Relaxed structures from a DFT study of an ordered monolayer of the thiol C12H23F3S (R-SH → RS* + H*, R = 12,12,12-trifluorododecyl, H* on a surface anion) on bare rutile SnO2(110)

They can include metastable forms, forms that only their symmetry keeps from distorting, and reference structures, such as a clean host or a free molecule. Many lattices were held, and may come from another functional. Learned potentials proposed many of the starting structures, and made any amorphous part.

A slab (24 C, 6 F, 46 H, 32 O, 2 S and 16 Sn atoms), relaxed in rev-vdW-DF2 with the first 24 atoms held:
126
Lattice="5.2423 3.6658 0 -3.8451 5.4987 0 0 0 48" pbc="T T F"
O 0.697 4.582 1
O 3.318 6.415 1
Sn -0.614 3.666 2.164
Sn 2.007 5.498 2.164
O 0.594 1.937 2.285
O 3.216 3.77 2.285
O -1.823 5.394 2.286
O 0.799 7.226 2.286
Sn 2.619 1.833 2.57
Sn 5.24 3.666 2.57
O 0.697 4.582 3.616
O 3.318 6.415 3.616
O 2.619 1.833 4.556
O 5.24 3.666 4.556
Sn 0.696 4.582 5.634
Sn 3.317 6.415 5.634
O 0.139 2.589 5.745
O 2.76 4.421 5.745
O -1.367 4.743 5.744
O 1.254 6.576 5.744
Sn 1.308 0.917 5.898
Sn 3.93 2.749 5.898
O 2.619 1.833 7.166
O 5.24 3.666 7.166
O 0.687 4.595 7.818
O 3.314 6.422 7.819
Sn -0.62 3.676 9.149
Sn 2.001 5.508 9.149
Sn 2.616 1.839 9.218
O 0.562 1.992 9.228
Sn 5.231 3.68 9.219
O 3.177 3.821 9.222
O -1.802 5.359 9.243
O 0.826 7.195 9.242
O 0.694 4.588 10.53
O 3.318 6.416 10.529
O 2.617 1.843 11.292
O 5.205 3.713 11.292
Sn 1.299 0.935 12.549
O 0.143 2.592 12.642
Sn -1.922 2.751 12.619
Sn 3.917 2.769 12.563
O 2.753 4.42 12.619
Sn 0.669 4.627 12.623
O -1.391 4.777 12.577
O 1.233 6.613 12.603
O 2.593 1.871 13.991
O -3.816 5.464 13.976
H 2.134 2.544 14.56
H -3.327 4.819 14.553
S 0.749 4.329 15.145
S 3.049 6.576 15.13
H -0.28 1.475 15.36
H -0.79 6.088 15.703
C -0.975 1.918 16.078
C -0.006 5.577 16.276
H 3.096 3.78 16.399
H 0.782 6.312 16.511
H -0.404 2.626 16.686
C 3.655 4.532 16.98
H 1.499 8.677 17.19
H -1.422 4.289 17.288
C -0.597 4.971 17.553
H 2.919 5.013 17.649
C 4.73 3.845 17.827
H 1.003 3.547 17.917
H -1.078 5.806 18.101
H 0.184 0.935 18.241
C 0.391 4.271 18.489
H -0.453 7.815 18.559
H 1.107 5.012 18.893
C 4.107 3.054 18.972
H -1.02 2.812 19.239
H 1.859 7.12 19.27
C -0.291 3.54 19.647
H 3.498 3.744 19.588
C 1.268 7.84 19.869
H 1.287 2.092 19.97
H -0.888 4.258 20.242
H -3.246 4.911 20.262
C 0.688 2.808 20.567
H -0.136 6.385 20.633
H 1.415 3.532 20.983
C 0.59 7.121 21.032
H -0.724 1.339 21.292
H 2.15 5.671 21.421
H -0.015 7.853 21.602
C 0.004 2.062 21.711
C 1.554 6.416 21.982
H -2.272 6.103 22.05
H -0.596 2.776 22.308
H 2.283 7.15 22.377
C 0.969 1.324 22.637
H 0.113 4.994 22.742
H 1.693 2.046 23.064
C 0.836 5.732 23.143
H 4.789 3.521 23.343
H 2.372 4.273 23.592
H 0.225 6.481 23.684
C 0.254 0.593 23.771
C 1.769 5.032 24.13
H -2.027 4.652 24.223
H -0.368 1.317 24.331
H 2.496 5.762 24.536
C -2.658 5.39 24.755
H 0.286 3.643 24.858
H -1.959 6.133 25.184
C 1.01 4.365 25.278
H 1.225 7.535 25.484
H 2.544 2.883 25.718
H 0.423 5.122 25.826
C 1.817 8.376 25.887
C 1.939 3.638 26.25
H 4.943 3.594 26.31
H -1.889 3.365 26.685
H 2.639 4.336 26.739
F 0.204 2.102 26.837
C -2.52 4.208 27.011
C 1.207 2.912 27.353
H -1.847 5.008 27.364
F 1.005 6.451 27.855
F 2.036 2.092 28.056
F 0.6 3.744 28.234
C 1.931 7.412 28.208
F 1.228 8.43 28.783
F 2.72 6.862 29.168

A slab (24 C, 6 F, 46 H, 32 O, 2 S and 16 Sn atoms), relaxed in rev-vdW-DF2 with the first 24 atoms held:
126
Lattice="5.2423 3.6658 0 -3.8451 5.4987 0 0 0 48" pbc="T T F"
O 0.697 4.582 1
O 3.318 6.415 1
Sn -0.614 3.666 2.164
Sn 2.007 5.498 2.164
O 0.594 1.937 2.285
O 3.216 3.77 2.285
O -1.823 5.394 2.286
O 0.799 7.226 2.286
Sn 2.619 1.833 2.57
Sn 5.24 3.666 2.57
O 0.697 4.582 3.616
O 3.318 6.415 3.616
O 2.619 1.833 4.556
O 5.24 3.666 4.556
Sn 0.696 4.582 5.634
Sn 3.317 6.415 5.634
O 0.139 2.589 5.745
O 2.76 4.421 5.745
O -1.367 4.743 5.744
O 1.254 6.576 5.744
Sn 1.308 0.917 5.898
Sn 3.93 2.749 5.898
O 2.619 1.833 7.166
O 5.24 3.666 7.166
O 0.672 4.619 7.773
O 3.296 6.444 7.778
O 0.562 2.007 9.149
Sn -0.607 3.693 9.084
Sn 1.978 5.501 9.089
Sn 5.221 3.694 9.233
O 3.162 3.824 9.155
Sn 2.606 1.85 9.272
O -1.799 5.362 9.255
O 0.819 7.194 9.26
O -1.89 2.703 10.384
O 0.708 4.558 10.518
O -0.095 0.143 11.273
O 2.544 1.934 11.368
Sn 3.297 6.44 12.363
O -1.423 4.738 12.502
O 1.275 6.624 12.493
Sn 1.246 0.936 12.676
Sn 3.936 2.818 12.662
Sn 0.654 4.635 12.675
O 0.051 2.633 12.81
O 2.745 4.514 12.772
O 1.451 9.079 13.941
O 2.618 1.85 14.018
H -0.684 6.669 14.56
H -1.779 4.304 15.234
S 0.529 5.121 15.16
H 4.838 3.917 15.498
H -0.619 3.11 15.9
C -0.886 4.178 15.873
H 2.512 3.09 16.418
S 4.539 4.356 16.782
C 3.24 3.168 17.243
H -1.611 5.718 17.211
C -1.191 4.698 17.285
H 2.203 7.238 17.369
H -0.146 7.674 17.399
H -0.251 4.776 17.864
C -2.176 3.787 18.03
H -1.688 2.815 18.217
H 2.016 4.598 18.284
H 0.878 2.336 18.48
C 2.58 3.678 18.52
H -3.235 5.303 19.15
C 1.664 2.66 19.188
H 3.367 3.976 19.24
H 2.243 1.751 19.44
C -2.687 4.365 19.354
H 0.837 6.715 19.442
H -1.827 4.642 19.997
C 1.649 7.058 20.116
H 0.42 4.116 20.191
H 2.226 6.149 20.376
H -0.646 1.845 20.498
C 1.019 3.222 20.452
H 4.257 3.023 21.129
H 1.812 3.582 21.138
C 0.138 2.218 21.188
C 1.026 7.639 21.388
H 0.742 1.333 21.467
H -0.622 6.239 21.492
H -1.142 3.672 22.147
H 1.83 8.017 22.051
C 0.171 6.632 22.161
C -0.522 2.801 22.434
H 0.793 5.758 22.435
H 3.099 5.037 22.52
H 0.262 3.2 23.111
H 2.716 2.559 23.151
C 3.863 5.462 23.2
C -0.479 7.205 23.423
H 4.495 4.608 23.514
H -2.082 5.76 23.539
H 2.511 6.887 24.102
H 0.306 7.621 24.085
C -1.296 6.173 24.202
C 3.181 6.067 24.425
H -0.647 5.316 24.468
H 1.591 4.609 24.638
H -1.292 2.869 25.069
H 1.26 2.095 25.207
C 2.396 5.055 25.257
H 3.064 4.218 25.534
H -3.582 5.291 25.48
C -1.951 6.729 25.47
C -2.804 5.668 26.167
H -1.179 7.1 26.168
H 1.06 6.435 26.272
H -2.194 4.803 26.475
C 1.804 5.661 26.529
H 0.235 4.205 26.987
H 2.603 6.168 27.095
F -0.393 1.808 27.153
C 0.326 0.657 27.405
C 1.16 4.608 27.431
H 1.844 3.759 27.595
F 4.666 3.397 27.853
F 1.165 0.942 28.429
F 0.032 6.272 28.719
C 0.812 5.147 28.798
F 0.123 4.233 29.539
F 1.928 5.492 29.506

A slab (24 C, 6 F, 46 H, 32 O, 2 S and 16 Sn atoms), relaxed in rev-vdW-DF2 with the first 24 atoms held:
126
Lattice="-6.4663 3.6658 0 -5.2423 -3.6658 0 0 0 48" pbc="T T F"
O -7.167 -0.917 1
O -4.546 0.916 1
Sn -5.856 0 2.164
Sn -3.235 1.833 2.164
O -4.648 -1.729 2.285
O -9.686 -0.105 2.286
O -2.027 0.104 2.285
O -7.065 1.728 2.286
Sn -2.623 -1.833 2.57
Sn -0.002 0 2.57
O -7.167 -0.917 3.616
O -4.546 0.916 3.616
O -2.624 -1.833 4.556
O -0.003 0 4.556
Sn -7.167 -0.917 5.634
Sn -4.546 0.916 5.634
O -5.103 -1.077 5.745
O -9.231 -0.756 5.744
O -2.482 0.756 5.745
O -6.61 1.077 5.744
Sn -3.934 -2.749 5.898
Sn -1.313 -0.916 5.898
O -2.623 -1.833 7.166
O -0.002 0 7.166
O -7.169 -0.911 7.775
O -4.559 0.934 7.773
Sn -8.464 -1.812 9.082
Sn -5.877 -0.006 9.086
Sn -5.249 -3.658 9.236
O -4.682 -1.671 9.19
O -9.65 -0.139 9.225
O -2.067 0.159 9.183
O -7.041 1.682 9.221
Sn -2.629 -1.82 9.266
O -4.538 0.915 10.376
O -7.16 -0.925 10.529
O -5.287 -3.615 11.275
O -2.636 -1.796 11.358
Sn -4.568 0.955 12.352
O -9.266 -0.772 12.599
O -6.571 1.111 12.624
Sn -3.978 -2.741 12.657
O -5.065 -0.987 12.67
Sn -7.165 -0.911 12.687
Sn -1.3 -0.868 12.68
O -2.579 0.761 12.734
O -5.291 -3.582 13.938
O -9.073 1.812 14.034
H -8.616 1.123 14.611
S -7.207 -0.522 15.17
H -4.807 -2.732 15.485
H -2.371 0.789 15.507
H -3.905 1.713 15.481
C -8.111 -1.962 15.867
H -5.764 2.169 16.731
H -7.351 2.962 16.674
S -4.36 -2.739 16.776
C -6.362 2.991 17.161
C -8.12 -1.922 17.399
H -4.531 0.342 17.532
H -2.943 -0.404 17.613
H -8.662 -1.021 17.742
H -7.078 -1.83 17.759
C -3.52 0.47 17.966
H -8.134 1.453 18.622
H -6.547 0.687 18.719
C -6.486 2.852 18.669
H -0.605 0.037 19.063
C -7.137 1.543 19.096
H -5.483 2.936 19.13
H -5.256 -1.01 19.527
C -3.622 0.41 19.495
H -3.663 -1.751 19.62
H -2.613 0.521 19.94
H -4.209 1.271 19.867
C -4.258 -0.895 19.992
H -8.94 0.086 20.635
C -7.272 1.456 20.612
H -7.362 -0.7 20.709
H -7.85 2.325 20.979
C -7.933 0.169 21.088
H -6.269 1.547 21.073
H -6.062 -2.385 21.516
C -4.394 -1.002 21.513
H -10.948 0.497 21.59
H -4.975 -0.141 21.896
C -5.057 -2.305 21.976
H -3.392 -0.918 21.98
C -8.05 0.078 22.606
H -2.943 1.592 22.635
H -4.504 2.411 22.636
H -8.612 0.952 22.987
C -8.725 -1.209 23.065
H -7.04 0.149 23.055
C -5.188 -2.419 23.497
H -1.66 -0.076 23.552
H -6.571 2.753 23.572
H -5.741 -1.54 23.877
H -4.179 -2.362 23.952
C -0.638 -0.032 23.977
H -3.82 0.155 24.446
C -8.808 -1.372 24.581
H -5.325 1.056 24.579
H -7.789 -1.371 25.011
H -9.324 -0.503 25.032
C -4.289 1.009 24.973
C -0.712 -0.14 25.505
H -7.391 1.362 25.513
H -2.463 -1.439 25.657
H -6.493 -2.937 25.919
H -11.402 -0.106 25.932
C -7.87 2.245 25.967
H -4.953 -1.314 26.122
H -6.28 -0.198 26.456
C -4.323 0.729 26.475
C -5.25 -0.457 26.747
H -3.31 0.527 26.845
H -4.67 1.617 27.021
C -7.847 2.029 27.468
F -8.363 0.8 27.776
F -6.582 2.072 27.98
C -5.331 -0.988 28.171
F -2.091 -0.702 28.155
F -4.49 -2.054 28.361
F -6.593 -1.453 28.442
F -5.027 -0.063 29.116

A slab (24 C, 6 F, 46 H, 48 O, 2 S and 24 Sn atoms), relaxed in rev-vdW-DF2 with the first 36 atoms held:
150
Lattice="-9.0874 1.8329 0 1.2239 -7.3316 0 0 0 48" pbc="T T F"
O -0.701 -4.583 1
O -7.167 -0.917 1
O -4.546 0.916 1
Sn -2.011 -5.499 2.164
Sn 0.61 -3.666 2.164
Sn -5.856 0 2.164
O -5.841 -5.604 2.286
O -3.22 -3.771 2.286
O -7.269 -3.562 2.285
O -0.599 -1.938 2.286
O -4.648 -1.729 2.285
O -2.027 0.104 2.285
Sn -5.245 -3.666 2.57
Sn -2.623 -1.833 2.57
Sn -0.002 0 2.57
O -0.701 -4.583 3.616
O -7.167 -0.917 3.616
O -4.546 0.916 3.616
O -5.245 -3.666 4.556
O -2.624 -1.833 4.556
O -0.003 0 4.556
Sn -0.701 -4.582 5.634
Sn -7.167 -0.917 5.634
Sn -4.546 0.916 5.634
O -1.258 -6.576 5.745
O -2.765 -4.422 5.744
O -7.725 -2.91 5.745
O -0.144 -2.589 5.744
O -5.103 -1.077 5.745
O -6.61 1.077 5.744
Sn -6.555 -4.582 5.898
Sn -3.934 -2.749 5.898
Sn -1.313 -0.916 5.898
O -5.245 -3.666 7.166
O -2.623 -1.833 7.166
O -0.002 0 7.166
O -7.181 -0.895 7.749
O -3.307 -6.37 7.787
O -0.755 -4.574 7.792
Sn 0.579 -3.671 9.055
O -7.31 -3.503 9.12
Sn -5.842 0.024 9.052
O -2.07 0.162 9.149
Sn 1.209 -7.313 9.243
O -5.815 -5.641 9.206
Sn -2.017 -5.487 9.199
O -0.573 -1.975 9.214
O -4.683 -1.677 9.178
O -3.201 -3.8 9.273
Sn -5.263 -3.656 9.252
Sn -2.628 -1.813 9.256
O -7.146 -0.957 10.343
O -0.651 -4.586 10.522
O -4.557 0.878 10.497
O 1.146 -7.205 11.272
O -5.353 -3.606 11.322
O -2.635 -1.728 11.323
Sn -7.184 -0.877 12.328
O -6.676 1.079 12.417
O -2.792 -4.387 12.463
O -0.11 -2.531 12.526
Sn -3.37 -6.383 12.625
Sn -3.95 -2.722 12.557
O -5.171 -1.081 12.641
O -1.32 -6.54 12.684
Sn -6.628 -4.57 12.687
Sn -0.712 -4.544 12.665
Sn -1.29 -0.834 12.684
O -7.697 -2.791 12.781
O 1.214 -7.299 13.975
O -5.2 -3.657 13.989
O -2.64 -1.848 13.975
H -2.15 -2.564 14.516
H -4.722 -4.315 14.582
S -5.269 1.034 15.036
S -1.106 -4.259 15.127
H -8.168 -1.06 15.323
H -7.219 -3.372 15.438
H -3.039 0.163 15.414
H -4.781 -1.664 15.806
C 0.435 -3.668 15.942
C -3.927 0.296 16.046
C -7.67 -2.935 16.341
H 0.101 -6.459 16.619
C -4.406 -1.025 16.626
H -2.462 -1.97 16.728
H -2.445 -6.305 16.828
H -6.601 -5.42 16.823
H 0.054 -3.148 16.839
H -6.848 -2.438 16.891
H -4.277 -3.696 17.111
C 0.846 -5.894 17.205
H -5.269 -0.836 17.293
C -3.324 -1.777 17.396
C -7.153 -5.021 17.698
C -3.856 -3.098 17.943
H -0.549 -1.264 17.914
H -1.997 -4.193 17.979
H 0.311 -5.464 18.076
H -2.94 -1.153 18.224
H -7.228 -0.172 18.217
H -6.414 -4.46 18.301
H -3.914 -5.787 18.475
C -8.919 1.145 18.527
H -4.703 -2.888 18.627
C -2.817 -3.935 18.679
C -7.835 0.206 19.064
H -1.573 -6.365 19.218
H -0.012 -3.379 19.22
C -3.402 -5.213 19.272
H -0.418 -0.288 19.379
H -2.355 -3.332 19.484
H -6.73 -2.335 19.6
H -7.14 0.774 19.708
H -4.611 -0.66 19.813
C -8.399 -0.974 19.858
C -2.356 -6.089 19.953
H -4.187 -4.948 20.006
C -7.344 -1.924 20.427
H 0.487 -5.512 20.553
H -2.263 -1.075 20.638
C -4.149 -0.023 20.591
H -1.844 -5.496 20.734
H 0.08 -2.412 20.696
H -6.656 -1.358 21.078
H -6.241 -4.402 21.16
C -7.962 -3.073 21.223
H -4.094 -2.728 21.295
C -3.079 -0.809 21.341
H -4.957 0.255 21.29
C -6.941 -3.986 21.908
H -1.712 -3.186 21.882
H -0.347 -0.251 21.925
H 0.451 -4.489 21.996
C -3.58 -2.079 22.027
H -2.63 -0.146 22.104
C -7.65 -5.127 22.641
H -6.338 -3.402 22.624
F -7.061 0.647 22.568
F -3.581 -4.926 22.698
C -2.414 -2.842 22.66
H -4.323 -1.815 22.801
H 0.713 -6.56 23.37
C -2.824 -4.057 23.445
H -1.847 -2.198 23.351
C -7.962 1.276 23.396
F -1.734 -4.774 23.878
F -8.67 0.27 24.013
F -6.021 -5.428 24.365
F -3.558 -3.744 24.55

A slab (24 C, 6 F, 46 H, 48 O, 2 S and 24 Sn atoms), relaxed in rev-vdW-DF2 with the first 36 atoms held:
150
Lattice="7.8635 5.4987 0 -3.8451 5.4987 0 0 0 48" pbc="T T F"
O 0.697 4.582 1
O 3.318 6.415 1
O 5.939 8.248 1
Sn -0.614 3.666 2.164
Sn 2.007 5.498 2.164
Sn 4.628 7.331 2.164
O 0.594 1.937 2.285
O 3.216 3.77 2.285
O -1.823 5.394 2.286
O 5.837 5.603 2.285
O 0.799 7.226 2.286
O 3.42 9.059 2.286
Sn 2.619 1.833 2.57
Sn 5.24 3.666 2.57
Sn 7.861 5.499 2.57
O 0.697 4.582 3.616
O 3.318 6.415 3.616
O 5.939 8.248 3.616
O 2.619 1.833 4.556
O 5.24 3.666 4.556
O 7.861 5.499 4.556
Sn 0.696 4.582 5.634
Sn 3.317 6.415 5.634
Sn 5.939 8.248 5.634
O 0.139 2.589 5.745
O 2.76 4.421 5.745
O -1.367 4.743 5.744
O 5.381 6.254 5.745
O 1.254 6.576 5.744
O 3.875 8.409 5.744
Sn 1.308 0.917 5.898
Sn 3.929 2.749 5.898
Sn 6.551 4.582 5.898
O 2.619 1.833 7.166
O 5.24 3.666 7.166
O 7.861 5.499 7.166
O 0.678 4.611 7.746
O 3.336 6.469 7.791
O 5.883 8.248 7.79
Sn -0.649 3.666 9.048
O 0.544 1.995 9.122
O 3.183 3.838 9.116
Sn 2.024 5.53 9.053
Sn 2.602 1.86 9.232
O -1.8 5.362 9.211
O 5.798 5.654 9.214
O 0.822 7.191 9.214
Sn 4.618 7.342 9.203
Sn -0.01 0.024 9.261
Sn 5.223 3.676 9.262
O 3.439 9.035 9.286
O 0.732 4.536 10.332
O -1.885 2.744 10.506
O 3.298 6.387 10.518
O -0.028 0.13 11.337
O 2.538 1.971 11.258
O 5.128 3.718 11.34
Sn 0.672 4.614 12.311
O -1.347 4.81 12.374
O 1.188 6.565 12.493
O 3.839 8.463 12.498
Sn -1.943 2.813 12.636
Sn 6.513 4.627 12.571
Sn 1.347 0.997 12.666
O 0.141 2.691 12.733
Sn 3.847 2.747 12.695
O 2.677 4.456 12.698
O 5.357 6.298 12.654
Sn 3.275 6.456 12.668
O -0.052 0.073 13.969
O -1.217 7.304 13.982
O 1.408 9.166 14.003
H 1.861 8.444 14.554
H -3.449 5.016 14.663
H 1.95 4.547 14.969
S -2.134 3.371 15.057
S 3.068 6.731 15.159
H 0.028 2.338 15.398
C 2.247 5.201 15.804
H 6.12 6.052 15.819
C -0.854 2.502 16.035
H 4.177 4.326 16.149
H 2.482 2.472 16.299
H 1.335 5.511 16.34
C 6.49 6.701 16.631
C 3.234 4.457 16.708
H -0.561 3.218 16.823
H -3.232 5.843 16.827
H 2.978 9.471 17.076
C 2.742 3.085 17.182
H 5.613 6.912 17.27
C -0.301 0.475 17.439
H 0.884 7.757 17.402
H 3.479 5.095 17.579
H -0.729 5.836 17.63
H 1.818 3.197 17.782
C 3.241 10.112 17.942
C -0.039 7.855 18.009
H 5.21 9.263 18.211
H 0.006 1.103 18.299
H 6.152 4.741 18.523
C -0.472 6.472 18.502
H 3.561 7.387 18.461
H 1.524 5.667 18.777
C 4.28 9.396 18.798
H 4.088 2.979 18.882
H -0.114 3.75 19.031
H -1.407 6.568 19.087
C 3.81 8.041 19.321
C 0.589 5.775 19.36
H 5.796 7.247 19.648
H 4.558 10.045 19.654
C 0.153 4.405 19.885
H 4.201 5.315 19.877
H 2.865 8.168 19.884
H 2.134 3.562 20.163
H 0.846 6.424 20.218
C 4.847 7.356 20.208
H 0.487 1.687 20.44
H -0.776 4.52 20.474
C 4.404 5.991 20.732
C 1.206 3.706 20.75
H 6.392 5.227 21.09
H 5.085 8.014 21.069
C 0.724 2.36 21.289
H 3.446 6.092 21.272
H 0.902 8.816 21.397
H 1.474 4.362 21.598
C 5.444 5.353 21.649
H -1.167 6.989 21.699
H -0.228 2.511 21.832
H -2.876 5.15 21.863
C 1.72 1.665 22.221
C 5.008 4.006 22.222
H 5.665 6.05 22.481
H 3.183 8.722 22.485
C -2.696 5.831 22.713
F 1.524 6.646 22.679
H 4.094 4.138 22.828
H 1.94 2.316 23.085
C 2.266 8.879 23.078
H 0.18 0.495 23.214
F -0.591 4.791 23.184
C -1.829 5.084 23.692
C 1.89 7.544 23.659
H 2.532 9.533 23.924
F -2.397 3.876 24.033
F 2.928 6.967 24.339
F 0.837 7.624 24.522
F -1.633 5.769 24.852

A slab (24 C, 6 F, 46 H, 48 O, 2 S and 24 Sn atoms), relaxed in rev-vdW-DF2 with the first 36 atoms held:
150
Lattice="7.8635 5.4987 0 -3.8451 5.4987 0 0 0 48" pbc="T T F"
O 0.697 4.582 1
O 3.318 6.415 1
O 5.939 8.248 1
Sn -0.614 3.666 2.164
Sn 2.007 5.498 2.164
Sn 4.628 7.331 2.164
O 0.594 1.937 2.285
O 3.216 3.77 2.285
O -1.823 5.394 2.286
O 5.837 5.603 2.285
O 0.799 7.226 2.286
O 3.42 9.059 2.286
Sn 2.619 1.833 2.57
Sn 5.24 3.666 2.57
Sn 7.861 5.499 2.57
O 0.697 4.582 3.616
O 3.318 6.415 3.616
O 5.939 8.248 3.616
O 2.619 1.833 4.556
O 5.24 3.666 4.556
O 7.861 5.499 4.556
Sn 0.696 4.582 5.634
Sn 3.317 6.415 5.634
Sn 5.939 8.248 5.634
O 0.139 2.589 5.745
O 2.76 4.421 5.745
O -1.367 4.743 5.744
O 5.381 6.254 5.745
O 1.254 6.576 5.744
O 3.875 8.409 5.744
Sn 1.308 0.917 5.898
Sn 3.929 2.749 5.898
Sn 6.551 4.582 5.898
O 2.619 1.833 7.166
O 5.24 3.666 7.166
O 7.861 5.499 7.166
O 5.956 8.225 7.747
O 0.749 4.584 7.79
O 3.296 6.366 7.79
Sn 4.611 7.305 9.048
Sn -0.584 3.676 9.053
O -1.775 5.345 9.116
O 3.451 8.998 9.125
O 0.564 1.976 9.211
Sn 2.008 5.49 9.202
O 5.81 5.641 9.207
O 0.829 7.178 9.214
Sn 4.031 10.977 9.232
O 3.194 3.802 9.283
Sn -1.227 7.316 9.261
Sn 1.41 9.154 9.26
O -1.961 2.804 10.331
O 0.659 4.579 10.518
O 3.319 6.459 10.505
O -3.754 5.381 11.257
O -1.223 7.215 11.339
O 1.5 9.102 11.337
Sn 5.951 8.22 12.31
O 5.441 6.257 12.366
O 0.098 2.539 12.488
O 2.788 4.377 12.498
Sn 3.361 6.384 12.635
Sn 0.103 8.205 12.57
Sn 0.71 4.537 12.667
O -1.374 4.66 12.697
Sn -2.578 6.346 12.692
O 1.278 6.546 12.654
O 3.962 8.384 12.731
Sn 2.784 10.097 12.665
O 2.615 1.851 14.001
O 7.829 5.523 13.981
O 1.434 9.102 13.969
H 2.095 2.522 14.553
H 4.91 4.21 14.666
H -1.539 3.942 14.968
S 3.831 6.024 15.057
S 0.894 4.248 15.158
H 3.574 8.403 15.413
C -0.825 3.997 15.803
H 1.295 7.338 15.827
C 3.431 7.513 16.044
H -0.996 6.108 16.152
H -0.844 3.032 16.338
H -3.314 5.142 16.312
C 2.032 7.459 16.64
C -1.189 5.176 16.71
H 4.203 7.544 16.834
H 5.745 4.119 16.85
H 3.424 3.201 17.104
C -2.644 5.176 17.192
H 1.933 6.558 17.272
H 1.102 1.827 17.418
C 1.715 8.71 17.458
H -0.502 5.189 17.579
H 6.612 6.467 17.651
H -2.849 4.268 17.791
C 0.881 0.925 18.024
C 4.119 3.225 17.967
H 3.998 5.365 18.248
H 2.412 8.78 18.316
C -0.565 0.991 18.522
H 1.671 4.46 18.494
H 0.078 7.799 18.544
H -0.636 3.141 18.798
C 3.805 4.443 18.831
H -2.279 6.473 18.894
H 7.07 5.577 19.107
H 4.866 7.761 19.055
C -0.854 2.225 19.381
C 2.37 4.464 19.354
H 4.51 4.477 19.686
H 2.305 6.601 19.691
H 2.164 3.53 19.913
H -0.056 5.766 19.914
C 5.574 7.785 19.908
H -0.156 2.243 20.24
H -2.401 4.435 20.192
C 2.081 5.669 20.247
H 5.363 6.871 20.496
H 3.136 9.031 20.47
C 0.647 5.72 20.77
C 5.28 9.011 20.778
H 2.78 5.664 21.108
H 0.613 7.849 21.137
H 0.413 4.784 21.307
C 3.85 9.019 21.318
H 2.1 1.479 21.447
H -1.875 3.536 21.624
H 7.555 5.653 21.736
C 0.407 6.913 21.692
H 5.238 4.691 21.894
H 3.666 8.071 21.858
C -1.007 6.967 22.27
C 3.542 10.191 22.255
H 1.138 6.877 22.523
H 2.814 3.631 22.57
C 5.938 4.617 22.745
F 0.289 2.819 22.763
H -1.202 6.054 22.861
C 2.642 2.706 23.148
H 4.228 10.169 23.119
F 5.703 6.951 23.23
H 1.907 9.149 23.24
C 1.263 2.814 23.739
C 5.542 5.685 23.731
H 3.351 2.712 23.992
F 4.211 5.576 24.07
F 1.098 3.969 24.452
F 0.968 1.777 24.575
F 6.251 5.62 24.891

A slab (12 C, 3 F, 23 H, 32 O, 1 S and 16 Sn atoms), relaxed in rev-vdW-DF2 with the first 24 atoms held:
87
Lattice="-6.4663 3.6658 0 -5.2423 -3.6658 0 0 0 48" pbc="T T F"
O -7.167 -0.917 1
O -4.546 0.916 1
Sn -5.856 0 2.164
Sn -3.235 1.833 2.164
O -4.648 -1.729 2.285
O -9.686 -0.105 2.286
O -2.027 0.104 2.285
O -7.065 1.728 2.286
Sn -2.623 -1.833 2.57
Sn -0.002 0 2.57
O -7.167 -0.917 3.616
O -4.546 0.916 3.616
O -2.624 -1.833 4.556
O -0.003 0 4.556
Sn -7.167 -0.917 5.634
Sn -4.546 0.916 5.634
O -5.103 -1.077 5.745
O -9.231 -0.756 5.744
O -2.482 0.756 5.745
O -6.61 1.077 5.744
Sn -3.934 -2.749 5.898
Sn -1.313 -0.916 5.898
O -2.623 -1.833 7.166
O -0.002 0 7.166
O -7.177 -0.904 7.764
O -4.564 0.944 7.763
Sn -8.467 -1.81 9.079
Sn -5.88 -0.003 9.075
Sn -5.254 -3.651 9.246
O -4.684 -1.669 9.154
O -9.653 -0.138 9.222
O -2.07 0.161 9.155
O -7.044 1.686 9.223
Sn -2.634 -1.816 9.282
O -4.53 0.89 10.361
O -7.15 -0.935 10.504
O -5.312 -3.569 11.279
O -2.665 -1.762 11.364
Sn -4.574 0.96 12.34
O -9.275 -0.757 12.492
O -6.583 1.117 12.557
Sn -3.992 -2.733 12.692
O -5.084 -0.972 12.716
Sn -7.184 -0.897 12.665
Sn -1.301 -0.854 12.694
O -2.585 0.775 12.725
O -5.267 -3.624 13.963
O -9.064 1.802 14.025
H -8.559 1.095 14.56
H -4.023 1.661 14.831
S -7.364 -0.509 15.136
C -8.637 -1.712 15.692
H -4.243 -0.72 15.675
H -1.987 0.311 15.764
H -9.308 -1.157 16.364
C -2.804 0.73 16.378
H -4.561 -3.074 16.622
C -3.87 -0.335 16.641
H -8.878 1.777 17.035
H -4.744 0.119 17.144
H -2.34 1.051 17.33
C -3.348 -1.499 17.482
C -4.358 -2.638 17.621
H -6.207 1.987 17.634
H -5.326 -2.226 17.965
H -9.356 -0.409 18.31
H -3.071 -1.128 18.489
C -10.37 -0.063 18.592
H -6.742 -0.297 18.697
C -6.078 2.408 18.652
H -7.082 2.755 18.961
H -4.628 0.926 19.284
H -10.261 0.37 19.605
C -5.615 1.309 19.608
C -6.602 0.147 19.703
H -1.937 1.055 19.728
H -7.591 0.538 20.008
H -5.159 -1.311 20.419
H -5.466 1.74 20.614
C -7.157 -2.101 20.706
C -6.163 -0.938 20.688
H -8.178 -1.739 20.91
F -2.469 -0.561 21.626
F -0.345 0.008 21.633
H -6.079 -0.506 21.7
C -1.617 0.513 21.742
F -1.743 0.982 23.017
